crystal  symmetry  case  method  remark  result
La₂Cu₃AuGe₄  P-4m2  -  r²SCAN  -  electric field gradient Vzz at La 2.46 ×10²¹ V/m²; lanthanum electric field gradient (EFG) asymmetry parameter 0.04; magnitude of CQ(La) 12.3 MHz; highest NQR transition frequency for La 2.63 MHz
La2Ga3Al5  P-4m2  -  r²SCAN  -  bandwidth of hyperbolic dispersion 0.00 eV; mean imaginary part of the interband dielectric function from 800 to 2500 nm 45
Sc₂Ru₅SiB₂  P4/mbm  99Ru nuclear gamma resonance (NGR) spectrum  r²SCAN  -  ⟨δ⟩ relative to Ru metal -0.23 mm/s
Ta₂Mo₃  P4/mmm  -  r²SCAN  -  bare Drude plasma energy 7.36 eV; lowest of the three principal unscreened plasma energies 6.96 eV; ħω of the lowest plasmon 11.47 eV; Q_LSP (−ε′/ε″) at 633 nm 0.14; fraction of incident sunlight absorbed by an opaque specimen 34 %; T_lum (film thickness 10 nm) 21 %
Hf₃ZrCN₃  Pm-3m  -  r²SCAN  -  ε2 at 3 eV excluding the intraband (Drude) term 1.8; ε2 at 5 eV excluding the intraband (Drude) term 5.0
Ba₃BiTe  P2₁/m  -  r²SCAN+rVV10  metallic, and in good metals electrons carry most of the heat  K/μ 2.11; longitudinal speed of sound 2.67 km s⁻¹; shear sound velocity 1.44 km s⁻¹; average sound speed v_avg 1.60 km s⁻¹; T_Debye 130 K; amorphous limit of the lattice thermal conductivity 0.23 W/m·K
CsBaCrO₄  P2₁/m  -  HSE06  -  theoretical Eg (direct) 2.36 eV
YPd₂In₃  Immm  -  r²SCAN  -  small-sphere absorption in water over the 400–700 nm range 17 μm²/μm³; small-sphere absorption in water over the 700–1350 nm range 4.6 μm²/μm³
Na2TiV2O6  C2/m  -  r²SCAN+U  -  average volume per atom 11.4 Å³/atom
MoB3  R-3m  -  r²SCAN  -  shear modulus 234 GPa; Young's modulus E 548 GPa; Poisson ratio (ν) 0.17; calculated density 5.83 g/cm³; bulk modulus −V(∂P/∂V) 277 GPa; elastic anisotropy index Aᵁ 0.25
Cu2FeF6  P21/c  -  HSE06  -  theoretical Eg (direct) 1.48 eV
NbPd2Ag  P4/mmm  -  r²SCAN  -  bandwidth of hyperbolic dispersion 0.00 eV; mean imaginary part of the interband dielectric function from 800 to 2500 nm 37